First-principles data

head-to-tail 90° (011) wall in oIII-phase (Pca21) ZrO₂, a twin that exchanges b and c, by the operation (a,c,b) by r²SCAN (remark: not checked against measurements) → wall energy 248.5 mJ/m², barrier for the whole wall to move one step (with oxygen staying in its cation tetrahedron) 6.3 mJ/m², change in polarization across the wall (with oxygen staying in its cation tetrahedron) 73.1 μC/cm²
180° (010) wall between ferroelectric domains of Pca21 orthorhombic Hf₀.₅Zr₀.₅O₂, with the tetragonal pattern reversed and the polar layers shifted by half a cell, cations ordered in planes that alternate along c, at -1% biaxial strain across the polar axis by r2SCAN+rVV10 (remark: not checked against measurements) → wall energy 275.1 mJ/m², barrier for the whole wall to move one step (with oxygen staying in its cation tetrahedron) 489.3 mJ/m², field that removes the barrier for the whole wall to move at 0 K (with oxygen staying in its cation tetrahedron) 43 MV/cm, change in polarization across the wall (with oxygen staying in its cation tetrahedron) 114.2 μC/cm², expansion across the wall 5 pm
180° (100) wall between ferroelectric domains of Pca21 orthorhombic HfO₂, tetragonal-like pattern retained with a half-cell shift of the polar layers, biaxial strain of -2% normal to the polar axis by PBEsol (remark: not checked against measurements) → wall energy 555 mJ/m², barrier for the whole wall to move one step (with oxygen staying in its cation tetrahedron) 6.6 mJ/m², change in polarization across the wall (with oxygen staying in its cation tetrahedron) 120.9 μC/cm²